DFT results

When the reaction Al(CH3CH(CH2)CH3)2* + ScCp2Cl* → Al(CH3CH(CH2)CH3)2Cl* + ScCp2* on Al/Sc-terminated Al3Sc(111) is calculated with rev-vdW-DF2, the d_TS(Sc-Cl), breaking bond is 2.82 Å, the TS Al···Cl distance (bond formation) is 3.00 Å, the ν_imag of the transition state (magnitude, slab frozen) is 56 cm-1, the q_ads(TS), net Bader charge is -0.28 e and the zero-point energy contribution to the forward activation barrier is -0.05 eV.